DFT results

Compound & System & Functional & Shortest C–H bond [Å] & Distance from C to its farthest bonded H neighbor [Å] & C–N bond length [Å] & d_C-C [Å] & Vertical position with respect to the top non-H surface atom prior to adsorption [Å] \\
\hline
(101)-oriented α-cristobalite SiO$_{2}$ with a single-silanol surface concentration of 4.9 × 10¹⁴ cm⁻² & C atom (bonded to 2 H, N and C) of intact adsorbed AlH3(NEtMe2), 0.61 nm⁻² coverage & r2SCAN+rVV10 & 1.09 & 1.10 & 1.49 & 1.51 & 2.6 \\